Simulation summary

Formula; Space group; Case; Method; Remark; Result
orthorhombic BaIn2Te4; Cccm, no. 66; -; r2SCAN and r2SCAN+rVV10; -; highest polar longitudinal optical phonon frequency 184 cm^-1
Sr2ZnRuO5; Cmc21; -; DFT (r2SCAN); -; "spontaneous electric polarisation (P_s) 37.6 μC/cm2; upper bound on the polarization switching barrier 35.0 meV atom⁻¹; upper bound on the polar well depth 35.0 meV atom⁻¹; intrinsic coercive field E_c (upper bound) 17.7 MV/cm; nonpolar reference energy per atom above the polar state 35.0 meV atom⁻¹"
trigonal CaIrTeO6; P-31c, no. 163; -; DFT (r2SCAN); without LO-TO splitting; highest optical phonon frequency at Γ 688 cm^-1
AgBi5S8; F-43m; -; r2SCAN and r2SCAN+rVV10; signs depend on the cell's orientation; electronic part of the linear electro-optic coefficient r41 -1.52 pm/V
rhombohedral Lu2(SO4)3; R-3c, no. 167; -; DFT (r2SCAN); -; "highest lattice vibrational frequency 1279 cm^-1; highest zone-center longitudinal optical phonon frequency 1279 cm^-1; average phonon frequency ⟨ω⟩ 495 cm^-1; θ_D (from mean phonon frequency) 950 K; widest gap in the phonon density of states 417 cm^-1; vibrational zero-point energy 92.1 meV atom⁻¹"
trigonal Sr2Zn2O2TeSe; P3m1, no. 156; -; DFT (r2SCAN); -; "largest squared electromechanical coupling factor for thickness-shear vibration 5.0 %; highest e_31,f under substrate clamping 0.42 C/m2; energy-harvesting figure of merit FOM_max 1.8 GPa"
CaTaF7; P21/m; -; DFT (r2SCAN); without LO-TO splitting; highest optical phonon frequency at Γ 667 cm^-1
cubic Mg4P6N12Se; I-43m, no. 217; n-type carriers; HSE06 with spin–orbit coupling; -; "thermoelectric power (TEP) at 900 K with doping of 1e+18 per cubic centimetre -545 uV/K; thermoelectric power (TEP) at 900 K with doping of 1e+19 per cubic centimetre -349 uV/K; thermoelectric power (TEP) at 900 K with doping of 1e+20 per cubic centimetre -167 uV/K"
orthorhombic strontium azide; Fddd, no. 70; -; DFT (r2SCAN); -; calculated E_g 4.12 eV
orthorhombic LiLa4AuO8; Cmmm, no. 65; -; DFT (r2SCAN); -; "root mean square displacement (RMSD) of Li along the crystallographic a axis at 298 K 0.126 angstrom; rms displacement u_rms of Li along [010] at T = 298 K 0.122 angstrom; rms displacement of Li along c at 298 K 0.126 angstrom; root mean square displacement (RMSD) of La along the crystallographic a axis at 298 K 0.069 angstrom; rms displacement u_rms of La along [010] at T = 298 K 0.069 angstrom; rms displacement of La along c at 298 K 0.069 angstrom"
orthorhombic ScSbTe3; Pnma, no. 62; for T = 600 K; r2SCAN+rVV10; -; κ_L,b 1.0 W/mK
layered perovskite Sr2RuO4; I4/mmm; Sr 3d core level, reference: strontium, in space group 225; DFT (r2SCAN); -; "XPS binding energy referenced to E_F 132.52 eV; ΔBE -1.68 eV; core-level shift excluding final-state screening -2.78 eV; final-state relaxation component of ΔBE 1.10 eV"
rhombohedral Ba3Mo2O9; R-3c, no. 167; n-type carriers; HSE06 with spin–orbit coupling; -; "thermoelectric power (TEP) at room temperature with doping of 1e+18 per cubic centimetre -725 uV/K; thermoelectric power (TEP) at room temperature with doping of 1e+19 per cubic centimetre -526 uV/K; thermoelectric power (TEP) at room temperature with doping of 1e+20 per cubic centimetre -327 uV/K; thermoelectric power (TEP) at room temperature with doping of 1e+21 per cubic centimetre -119 uV/K"
orthorhombic niobium oxytrifluoride; Cmcm, no. 63; n-type carriers; r2SCAN with spin–orbit coupling; -; "thermoelectric power (TEP) at 900 K with doping of 1e+18 per cubic centimetre -678 uV/K; thermoelectric power (TEP) at 900 K with doping of 1e+19 per cubic centimetre -479 uV/K; thermoelectric power (TEP) at 900 K with doping of 1e+20 per cubic centimetre -281 uV/K; thermoelectric power (TEP) at 900 K with doping of 1e+21 per cubic centimetre -93 uV/K"
monoclinic beryllium diphosphide; P2_1/c, no. 14; for T = 300 K; DFT (r2SCAN); -; "κ_L ∥ a (within one 100 nm grain) 14 W/mK; lattice thermal conductivity κ_L of an individual 100 nm crystallite along the b axis 18 W/mK; lattice contribution to the thermal conductivity along c within one grain of size 100 nm 30 W/mK"
tetragonal CoGaAlO4; P4_1, no. 76; -; r2SCAN+U; -; "Co root mean square displacement (1D RMSD) at 298 K 0.063 angstrom; Ga root mean square displacement (1D RMSD) at 298 K 0.057 angstrom; Al root mean square displacement (1D RMSD) at 298 K 0.058 angstrom; O root mean square displacement (1D RMSD) at 298 K 0.065 angstrom"